Calculated properties

DFT (PBEsol) run on Ca3S2Te (P-3m1, no. 164), -1.5% biaxial strain in the (0001) plane (remark: without LO-TO splitting) finished: top zone-centre optical mode = 298 cm⁻¹
MACE-MPA-0 (machine-learned potential) run on Zn8S6TeSe (Pm, no. 6) finished: E_form = -0.74 eV atom⁻¹
HSE06+D3(BJ) run on Sb4S3SeTe2 (R3m, no. 160), +5.4% shear strain between [11-20] and [1-100] finished: calculated E_gap = 0.25 eV
HSE06 hybrid DFT run on Ir2PdCd3 (Cmmm, no. 65) finished: lowest ω_opt(Γ) (< 0 if imaginary) = 12.90 cm⁻¹
DFT-LDA run on Cs5AuO2Se (P4/mmm, no. 123) finished: E_form = -1.32 eV atom⁻¹
DFT (PBEsol) run on GaAlAsN (P3m1, no. 156) finished: D(E) averaged from about 0.2 eV below to about 0.2 eV above E_F = 0.089 states/eV per atom
PBEsol+D3(BJ) run on Ba2MgAl2O6 (R-3m, no. 166) finished: ε_∞ (isotropic average) = 3.822, polarization-averaged long-wavelength refractive index = 1.955, n_e − n_o = 0.022
HSEsol run on Ge5SSe3Te (R3m, no. 160), +0.5% biaxial strain in the (0001) plane finished: calculated E_gap = 0.53 eV
PET-OMat-S (machine-learned potential) run on Ni4Al3Ge (Im-3m, no. 229) finished: E_form = -0.51 eV atom⁻¹
r2SCAN meta-GGA run on AgTlSe2O8 (C2/m, no. 12) (remark: without LO-TO splitting) finished: top zone-centre optical mode = 937 cm⁻¹
rMS-RPBEl run on calcium disulfide (I4/mcm, no. 140) finished: m_e* = 0.56 mₑ
r2SCAN meta-GGA run on aluminium tantalate (P2/c, no. 13) (remark: without LO-TO splitting) finished: top zone-centre optical mode = 863 cm⁻¹
r²SCAN+rVV10 run on Ge2MoSiO6 (R3, no. 146) (remark: doubtful: the cells may be in different spin or electronic states, so their differences needn't come from the stated change) finished: D(E) averaged from about 0.4 eV below to about 0.4 eV above E_F = 0.246 states/eV per atom, frequency of the highest optical mode at Γ in the computed cell = 677.4 cm⁻¹
SevenNet-0 (machine-learned potential) run on PtAu2Zn3 (P4/mmm), on the lattice of NiAu2Zn3 (remark: without LO-TO splitting) finished: top zone-centre optical mode = 198 cm⁻¹
MACE-MPA-0 (machine-learned potential) run on NbSi4C5 (P3m1, no. 156) (remark: doubtful: the cell is unstable against strain in DFT) finished: VRH shear modulus G = 104.0 GPa, VRH-averaged elastic modulus E = 265.0 GPa, elastic constant C11 = 360.3 GPa, elastic constant C12 = 121.6 GPa, elastic constant C13 = 103.7 GPa, elastic constant C33 = 378.1 GPa
DFT-LDA run on Ca2MgRh2 (Immm) finished: D(E) averaged from about 0.2 eV below to about 0.2 eV above E_F = 0.515 states/eV per atom
vdW-DF2 run on hafnium(IV) nitride (C2/m, no. 12), -2.25% biaxial strain in the (001) plane finished: total energy per atom referenced to zero strain = 17.00 meV atom⁻¹, mean biaxial stress (tension positive) = -8.878 GPa
r2SCAN meta-GGA run on RbCs4AuP2 (R-3m, no. 166) (remark: without LO-TO splitting) finished: top zone-centre optical mode = 292 cm⁻¹
r2SCAN meta-GGA run on CrMo2Pt6Zn3 (Cmmm) (remark: not the ground state) finished: cell volume per atom = 14.6 Å3/atom
rev-vdW-DF2 run on iridium (R-3m, no. 166) finished: D(E) averaged from about 0.2 eV below to about 0.2 eV above E_F = 1.079 states/eV per atom, ⟨v_F⟩ = 5.347 10⁵ m/s
r2SCAN meta-GGA run on Sc3In3Al2N8 (P2/m, no. 10), -1% uniaxial strain along [010] finished: cell volume per atom = 11.1 Å3/atom
PET-MAD-S 1.6 (machine-learned potential) run on TaIrSi (F-43m, no. 216) finished: bulk modulus K = 208 GPa
r²SCAN+D3(BJ) run on V2MoWO10 (P-4) (remark: not the ground state; doubtful) finished: m_h* (harmonic average over directions) = 2.975 mₑ
AM05 run on bismuth oxysulfide (P-3m1, no. 164), +2% biaxial strain in the (0001) plane, other dimensions held finished: total energy per atom referenced to zero strain = 9.561 meV atom⁻¹, mean biaxial stress (tension positive) = 4.163 GPa